First-principles data

| Formula | Space group | Functional | Spectral position of the reflectivity minimum [nm] | R at the reflectance dip [%] |
|---|---|---|---|---|
| Sc5HfIr6 | Immm, #71 | r²SCAN | 420 | 31 |
| SrZnGe2 | Cmcm, #63 | r²SCAN | 440 | 43 |